Q: What does DFT (PBEsol) give for MgCdCu4O6 (space group Pmm2) (remark: doubtful: a missing or small moment may come from starting with too little spin, or none)?
A: The DOS within ~0.4 eV of E_F is 0.324 states/eV per atom.

Task: estimate the r2SCAN meta-GGA result for ordered Ba₀.₂₅Sr₀.₇₅NiSi (space group I4mm) (biaxial ε_∥ = +0.75%, (100) plane).
Answer: DOS within ~0.4 eV of E_F 0.653 states/eV per atom, E_strain 0.534 meV/atom and average in-plane stress (σ_xx + σ_yy)/2 (tensile > 0) 0.459 GPa